DFT results

α-gallium(III) nitride, vacancy-lithium pair (V_N–Li_Ga), charge -1, atom: N with 3 Ga at 1.88 to 1.90 Å and 1 Li at 1.95 Å, 2.0 Å from the defect by PBEsol ΔSCF on r²SCAN geometries (remark: such values missed their lab check) -> core-level N 1s binding-energy shift (relative to the perfect crystal) -1.31 eV
pristine am-Al2O3 surface, N atom (bonded to 2 C and Si, and to Al of the surface) of intact adsorbed SiMe3(NMe2), at a coverage of 0.90/nm² by r²SCAN ΔSCF on r²SCAN+rVV10 geometries (remark: not checked against measurements; one small patch, and a learned potential made the glass; at best metastable, as a reacted form is lower) -> core-level N 1s binding-energy shift (relative to N bonded to 2 C and Si in gaseous SiMe3(NMe2)) 1.78 eV, initial-state part of the N 1s shift (relative to N bonded to 2 C and Si in gaseous SiMe3(NMe2)) 2.74 eV, final-state (screening) part of the N 1s shift (relative to N bonded to 2 C and Si in gaseous SiMe3(NMe2)) -0.96 eV
Rh(111) (clean surface), N atom (in C8H24N4Ta; bonded to 2 C and Ta, and to Rh of the surface; one of 2 alike) of reacted Ta(NMe2)5 (split into C8H24N4Ta (on Rh) and C2H6N (on Rh)), at a coverage of 1.01/nm² by r²SCAN ΔSCF on r²SCAN+rVV10 geometries (remark: not checked against measurements; other products may be lower) -> core-level N 1s binding-energy shift (relative to N bonded to 2 C and Ta in gaseous Ta(NMe2)5, a mean over 5 such atoms, after adding the adsorbate-free surface's work function) 0.64 eV, initial-state part of the N 1s shift (relative to N bonded to 2 C and Ta in gaseous Ta(NMe2)5, a mean over 5 such atoms, after adding the adsorbate-free surface's work function) 2.97 eV, final-state (screening) part of the N 1s shift (relative to N bonded to 2 C and Ta in gaseous Ta(NMe2)5, a mean over 5 such atoms, after adding the adsorbate-free surface's work function) -2.33 eV
β-trisilicon tetranitride (P63/m), vacancy-hafnium pair (V_N–Hf_Si), charge -1, on the N site with 3 Si at 1.73 Å, atom: N with 2 Si at 1.68 to 1.69 Å and 1 Hf at 2.05 Å, 2.1 Å from the defect by HSE06 ΔSCF on r²SCAN geometries (remark: such values missed their lab check) -> core-level N 1s binding-energy shift (relative to the same site in the perfect crystal) -1.50 eV, core-level N 1s binding-energy shift (relative to the mean over N's sites in the perfect crystal) -1.40 eV
slab of GaN with Si3N4-covered polar faces, N atom (bonded to 1 H at 1.01 Å and 2 Si at 1.68 to 1.72 Å; 1.5 Å from the defect's centre; 4.8 Å into the amorphous Si3N4 from the interface at the Ga face (0001) of GaN) at an N vacancy (charge +3; 3.7 Å into the amorphous Si3N4 from the interface at the Ga face (0001) of GaN) in a stack by HSE06 ΔSCF (remark: atoms' shifts narrowly missed their lab check; one small model of the interface; includes a wider rearrangement of the stack; a bond of the stack has broken; a lower structure may be missing; includes this model's interface dipole) -> core-level N 1s binding-energy shift (relative to the mean line inside the GaN without the defect) 1.83 eV
amorphous InGaZnO4 with 6.9 OH per nm², N atom (in a molecule with no bond to the surface; bonded to 2 C and Si; accepting an H bond from O) of intact adsorbed SiH3(NiPr2), coverage 0.86 per nm² by r²SCAN ΔSCF on r²SCAN+rVV10 geometries (remark: not checked against measurements; one small patch, and a learned potential made the glass; the surface is metastable, as it has a lower form) -> core-level N 1s binding-energy shift (relative to N bonded to 2 C and Si in gaseous SiH3(NiPr2)) -0.29 eV, initial-state part of the N 1s shift (relative to N bonded to 2 C and Si in gaseous SiH3(NiPr2)) 0.81 eV, final-state (screening) part of the N 1s shift (relative to N bonded to 2 C and Si in gaseous SiH3(NiPr2)) -1.10 eV
pristine AlN(10-10), N atom (in C8H24N4Ta; bonded to 2 C and Ta; one of 2 alike) of reacted Ta(NMe2)5 (split into C8H24N4Ta (on Al and N) and C2H6N (on Al)), at a coverage of 0.59/nm² by r²SCAN ΔSCF on r²SCAN+rVV10 geometries (remark: not checked against measurements; other products may be lower) -> core-level N 1s binding-energy shift (relative to N bonded to 2 C and Ta in gaseous Ta(NMe2)5, a mean over 5 such atoms) 1.52 eV, initial-state part of the N 1s shift (relative to N bonded to 2 C and Ta in gaseous Ta(NMe2)5, a mean over 5 such atoms) 2.65 eV, final-state (screening) part of the N 1s shift (relative to N bonded to 2 C and Ta in gaseous Ta(NMe2)5, a mean over 5 such atoms) -1.13 eV
Al2O3 layer on the (0001) surface of GaN, N atom (bonded to 3 Ga at 1.83 to 1.85 Å; 2.2 Å from the defect's centre; 1.3 Å into the GaN from the interface at the Ga face (0001) of GaN) at a Ga vacancy (charge -3; 3.4 Å into the GaN from the interface at the Ga face (0001) of GaN) in a stack by r²SCAN ΔSCF on HSE06 geometries (remark: atoms' shifts narrowly missed their lab check; one small model of the interface; the glass has partly ordered; includes a wider rearrangement of the stack) -> core-level N 1s binding-energy shift (relative to the same atom without the defect) -2.23 eV
α-cristobalite SiO2(101) with 4.9 single silanols per nm², N atom (in a molecule with no bond to the surface; bonded to 2 C and Hf; one of 4 alike) of intact adsorbed Hf(NEtMe)4, coverage 0.61 per nm² by HSE06 ΔSCF on r²SCAN+rVV10 geometries (remark: not checked against measurements; at best metastable, as a reacted form is lower) -> core-level N 1s binding-energy shift (relative to N bonded to 2 C and Hf in gaseous Hf(NEtMe)4) 0.18 eV
SiO2/Si3N4 interface, N atom (bonded to 3 Si at 1.66 to 1.93 Å; 3.6 Å from the defect's centre; 4.0 Å into the amorphous Si3N4 from the other interface) at a Si dangling bond (backed by three N) with Sb in place of the Si (charge -2; 6.5 Å into the amorphous Si3N4 from the interface) in a stack by HSE06 ΔSCF (remark: atoms' shifts narrowly missed their lab check; one small model of the interface; the defect has rebonded away from its first site) -> core-level N 1s binding-energy shift (relative to the same atom without the defect) -2.67 eV
hydroxylated m-ZrO2(-111) at a bridging OH coverage of 4.5 nm⁻², N atom (in C6H17HfN2O; bonded to 2 C and Hf, and to Zr of the surface) of the adsorbed product of the step O-Hf(NEtMe)3* + H2O → O-Hf(NEtMe)2(OH)* + HNEtMe (earlier: Hf(NEtMe)4 binds at O-H and loses NEtMe as HNEtMe), at a coverage of 0.75/nm² by PBEsol ΔSCF on r²SCAN+rVV10 geometries (remark: not checked against measurements; the product may have lower forms) -> core-level N 1s binding-energy shift (relative to N bonded to 2 C and Hf in gaseous Hf(NEtMe)4) -0.26 eV
p(2×2)-O/Ir(111) (0.25 ML, fcc hollow), N atom (bonded to 2 C and Si; one of 2 alike) of intact adsorbed SiH2(NMe2)2, at a coverage of 0.98/nm² by RPBE ΔSCF on r²SCAN+rVV10 geometries (remark: not checked against measurements; at best metastable, as a reacted form is lower) -> core-level N 1s binding-energy shift (relative to N bonded to 2 C and Si in gaseous SiH2(NMe2)2, after adding the adsorbate-free surface's work function) 0.09 eV
slab of GaN with SiO2-covered polar faces, N atom (bonded to 1 Ge at 1.87 Å and 3 Ga at 1.97 to 2.02 Å; bonded to the added Ge; 1.4 Å into the GaN from the interface at the Ga face (0001) of GaN) at a Ga dangling bond (backed by three N) with Ge in place of the Ga (charge +1; spin moment 1 μB; 0.7 Å into the GaN from the interface at the Ga face (0001) of GaN) in a stack by PBEsol ΔSCF on HSE06 geometries (remark: atoms' shifts narrowly missed their lab check; one small model of the interface; the mean of any spin-split line) -> core-level N 1s binding-energy shift (relative to the mean line inside the GaN without the defect) 0.52 eV
bare C54-TiSi2(001), N atom (bonded to H, C and Si, and to Si of the surface) of intact adsorbed SiH2(NHtBu)2, coverage 0.64 per nm² by r²SCAN ΔSCF on r²SCAN+rVV10 geometries (remark: not checked against measurements; the thin slab distorts; the surface is metastable, as it has a lower form; at best metastable, as a reacted form is lower) -> core-level N 1s binding-energy shift (relative to N bonded to H, C and Si in gaseous SiH2(NHtBu)2, after adding the adsorbate-free surface's work function) -0.67 eV, initial-state part of the N 1s shift (relative to N bonded to H, C and Si in gaseous SiH2(NHtBu)2, after adding the adsorbate-free surface's work function) 2.04 eV, final-state (screening) part of the N 1s shift (relative to N bonded to H, C and Si in gaseous SiH2(NHtBu)2, after adding the adsorbate-free surface's work function) -2.71 eV
hydroxylated monoclinic HfO2(-111), with 2.3 terminal OH and 2.3 bridging OH per nm², N atom (in C10H24N3W; bonded to C and W, and to Hf of the surface) of the adsorbed product of the step O-H* + W(NtBu)2(NMe2)2 → O-W(NtBu)2(NMe2)* + HNMe2, coverage 0.76 per nm² by HSE06 ΔSCF on r²SCAN+rVV10 geometries (remark: not checked against measurements; the product may have lower forms) -> core-level N 1s binding-energy shift (relative to N bonded to C and W in gaseous W(NtBu)2(NMe2)2) -0.17 eV
Ru(0001) with 1 ML of H in fcc sites, N atom (bonded to 2 C and Si; N-C 1.46 to 1.47 Å, N-Si 1.72 Å) of intact adsorbed SiH2(NEt2)2, at a coverage of 0.63/nm² by r²SCAN ΔSCF on r²SCAN+rVV10 geometries (remark: not checked against measurements; at best metastable, as a reacted form is lower) -> core-level N 1s binding-energy shift (relative to N bonded to 2 C and Si in gaseous SiH2(NEt2)2, after adding the adsorbate-free surface's work function) -0.50 eV, initial-state part of the N 1s shift (relative to N bonded to 2 C and Si in gaseous SiH2(NEt2)2, after adding the adsorbate-free surface's work function) 1.35 eV, final-state (screening) part of the N 1s shift (relative to N bonded to 2 C and Si in gaseous SiH2(NEt2)2, after adding the adsorbate-free surface's work function) -1.85 eV